Computed values

Ge2Ni2Pr [I4/mmm] by r2SCAN => bulk elastic modulus 120 GPa
TiAl3 (112) [I4/mmm] grown on Ti5Si3 (10-10) [P6_3/mcm], lattice match 2 by r2SCAN+rVV10 => separation work 3.42 J m⁻², minimum interfacial distance 2.48 angstrom, V_CPD 0.537 eV